First-principles data

* rock salt tantalum(IV) carbide (Fm-3m, cubic), uniaxial [111] strain of +2%, laterally clamped: DFT (PBE) electronic density of states near the Fermi level (within about 0.2 eV) 0.329 states/eV per atom, mean carrier speed at the Fermi energy 9.224 10⁵ m/s, energy difference ΔE with respect to the unstrained lattice 6.684 meV per atom, axial stress under uniaxial loading (tensile positive) 10.40 GPa
* AgGaSSe, 2D form, at the lattice parameters of InGaSSe: DFT (LDA) electronic density of states near the Fermi level (within about 0.2 eV) 0.616 states/eV per atom